Simulation summary

Ni4AuZn3 (Pmma) was studied in HISS, where its density of states within about 0.4 eV of the Fermi energy equals 0.288 states/eV per atom.

Within r2SCAN-L, Mg2Y3Au3Zn (Cm) is found to have a density of states within about 0.4 eV of the Fermi energy of 0.723 states/eV per atom.

Au substituting for Ga in hexagonal GaTe (P63/mmc) (1 in 16) was studied in rVV10, where its density of states within about 0.4 eV of the Fermi energy equals 0.153 states/eV per atom.

Mg-site In (InMg) (next to 4 Mg and 4 Zr) in RhZrMg<sub>2</sub> (F-43m, cubic) (substitution level 1/16) was studied in r2SCAN+SOC, where its density of states within about 0.4 eV of the Fermi energy equals 0.754 states/eV per atom.

Within r2SCAN+SOC, Ga substituting for Ge in Sc4Rh7Ge6 (Im-3m) (1 in 12) is found to have a density of states within about 0.4 eV of the Fermi energy of 0.427 states/eV per atom.

A neutral native Sc interstitial (Sc<sub>i</sub>) in Cu<sub>5</sub>Ni<sub>5</sub>Sc<sub>2</sub> (Pmmm, orthorhombic) (24-site supercell) was studied in optPBE-vdW, where its density of states within about 0.4 eV of the Fermi energy equals 0.674 states/eV per atom.

Zr-site Nb (NbZr) (12-fold site) in Zr<sub>6</sub>SiSb<sub>2</sub> (P31m, trigonal) (substitution level 1/18) was studied in DFT (r2SCAN), where its density of states within about 0.4 eV of the Fermi energy equals 0.669 states/eV per atom.

Within BEEF-vdW, Ba2Pd6SnP (R-3m) (remark: doubtful: the average over energy may be far from the value at the Fermi level itself, and can even change the other way) is found to have a density of states within about 0.4 eV of the Fermi energy of 0.392 states/eV per atom.

GaAuZr<sub>4</sub>N<sub>2</sub> (P-6m2, hexagonal) was studied in SG4, where its density of states within about 0.4 eV of the Fermi energy equals 0.490 states/eV per atom.

A neutral missing S atom (VS) (site 5 of 5) in W<sub>2</sub>Nb<sub>2</sub>S<sub>5</sub>Se<sub>3</sub> (Cm, monoclinic) (24-site supercell) was studied in r2SCAN+rVV10, where its density of states within about 0.4 eV of the Fermi energy equals 0.212 states/eV per atom.

Within hybrid DFT (HSE06), Bi<sub>2</sub>La<sub>2</sub>Cs<sub>2</sub>Se (I4/mmm, tetragonal) is found to have a density of states within about 0.4 eV of the Fermi energy of 0.332 states/eV per atom.

Neutral O at an interstitial site (O<sub>i</sub>) in Ga<sub>4</sub>ZnMg<sub>3</sub> (P-1, triclinic) (32-site supercell) was studied in BEEF-vdW, where its density of states within about 0.4 eV of the Fermi energy equals 0.338 states/eV per atom.

Ti-site vanadium in Mo<sub>5</sub>Ta<sub>4</sub>Ti (P4/mmm, tetragonal) (substitution level 1/4) was studied in DFT (r2SCAN), where its density of states within about 0.4 eV of the Fermi energy equals 0.891 states/eV per atom.

Al<sub>3</sub>CuRu<sub>2</sub> (Pmma, orthorhombic) was studied in MS1, where its density of states within about 0.4 eV of the Fermi energy equals 0.508 states/eV per atom.

ZnCaSi (P6<sub>3</sub>/mmc, hexagonal) was studied in hybrid DFT (HSE06), where its density of states within about 0.4 eV of the Fermi energy equals 0.182 states/eV per atom.

Cu-site Ag (AgCu) in CuRhMg<sub>2</sub>Ba<sub>4</sub> (P-6m2, hexagonal) (substitution level 1/4) was studied in DFT (r2SCAN), where its density of states within about 0.4 eV of the Fermi energy equals 0.833 states/eV per atom.